First-principles data

amorphous Si83Li17 oxide; r²SCAN+rVV10 (remark: a learned potential made the glass; this method failed its lab check; its conductivities tend to be low); Allen-Feldman thermal conductivity at 300 K: 0.937 W/(m K); thermal diffusivity coefficient at 300 K: 0.523 mm²/s